Computed values

Sc2RuIn (space group Fm-3m, cubic) by PBE => net magnetic moment μ 0.00 Bohr magnetons per atom
GdNi4B (space group P6/mmm, hexagonal) by r²SCAN => net magnetic moment μ 1.17 Bohr magnetons per atom; vs observed: saturation moment per atom 1.23 μB
Cs3Co2O5 (space group P212121) by r2SCAN+U => net magnetic moment μ 0.10 Bohr magnetons per atom
NaFeO3 (space group R-3, rhombohedral) by r2SCAN+U => net magnetic moment μ 0.00 Bohr magnetons per atom